{"formula": "C54 TiGe₂", "sg": "Fddd", "case": "(010) slab, 6.4 Å thin film", "xc": "LDA", "specific surface energy [J/m2]": 1.59}
{"formula": "AuCu5Sn6", "sg": "P-3m1", "xc": "SCAN", "formation energy per atom [eV per atom]": -0.08}
{"formula": "thallium manganese vanadium chloride (TlMnVCl₆)", "sg": "P312", "xc": "r2SCAN", "remark": "doubtful: the run may have ended in a false, metastable or unconverged electronic or spin state", "theoretical bandgap energy [eV]": 0.00}
{"formula": "palladium nickel boride (PdNi₂B)", "sg": "Cmcm", "xc": "PBEsol", "formation energy per atom [eV per atom]": -0.26}
{"formula": "Y-Fe-Ga compound Y₃Fe₄Ga₄", "sg": "I4̄2m", "case": "neutral missing Ga atom (v_{Ga}), 33 atoms/cell", "xc": "r2SCAN", "density of electronic states g(E) within roughly 0.4 eV on either side of the Fermi level [states/eV per atom]": 0.747, "DOS spin polarization near E_F [%]": -13.83}
{"formula": "Rb₂PtC₄N₄", "sg": "C2/c", "case": "B on the C site (B_{C}) (site 2 of 2), 1 out of 16", "xc": "r2SCAN", "remark": "doubtful: the cell isn't fully relaxed", "theoretical max. energy gap near E_F [eV]": 1.831, "theoretical energy gap between occupied and unoccupied states [eV]": 0.648}
{"formula": "Sr-Pd-Ga compound SrPdGa", "sg": "P6̄2m", "xc": "r2SCAN", "formation energy per atom [eV per atom]": -0.63}
{"formula": "Sc-Cu compound ScCu₅", "sg": "F4̄3m", "xc": "PET-MAD-S 1.6 (machine-learned potential)", "polycrystalline longitudinal sound velocity [km s⁻¹]": 4.929, "aggregate shear-wave velocity V_S [km s⁻¹]": 2.657, "θ_D^el [K]": 374.5}
{"formula": "WVS₃Te", "sg": "P3m1", "xc": "HSE12", "maximum local spin moment [μ_B]": 1.240}
{"formula": "orthorhombic LaTaO₄", "case": "Sn on the Ta site (Sn_{Ta}), 1 out of 4", "xc": "r2SCAN+D3(BJ)-ATM", "total spin magnetic moment of the cell [μ_B]": 1, "maximum local spin moment [μ_B]": 0.664}
{"formula": "Hf2SnS5Se", "sg": "Cm", "xc": "HSE06+D3", "theoretical bandgap energy [eV]": 1.48}
{"formula": "Ru-Rh-Co-Al compound Ru₃Rh₂CoAl₆", "sg": "Immm", "case": "(001) slab, 6.3 Å thin film", "xc": "WC", "density of electronic states g(E) within roughly 0.2 eV on either side of the Fermi level [states/eV per atom]": 0.711}
{"formula": "NbCoGe", "sg": "P63mc", "case": "(11-20) surface, 6.0 Å film", "xc": "r2SCAN", "average distance from each atom to its closest neighbor [Å]": 2.421, "geometric slab thickness excluding atomic radii [Å]": 4.263, "separation of the closest pair of atoms [Å]": 2.385}
{"formula": "Ti4WAl2C3", "sg": "R3m", "xc": "r2SCAN+SOC", "density of electronic states g(E) within roughly 0.4 eV on either side of the Fermi level [states/eV per atom]": 0.334}
{"formula": "titanium niobium aluminum carbide (TiNb₅Al₂C₄)", "sg": "P3̄m1", "case": "neutral Al-on-C antisite defect (Al_{C}) (next to 6 Nb), 48 atoms/cell", "xc": "r2SCAN", "average displacement of first-nearest-neighbor atoms away from the defect site [Å]": 0.177, "largest displacement magnitude among host-lattice atoms [Å]": 0.225}
{"formula": "VZrS₂Se₂", "sg": "P3̄m1", "case": "As on the Se site (As_{Se}), 25% As-doped", "xc": "r2SCAN+D3(BJ)", "lattice constant a [Å]": 3.543, "lattice constant c [Å]": 11.67, "average distance from the impurity site to the 3 nearest atoms [Å]": 2.500, "relative change in mean atomic volume [%]": -2.193}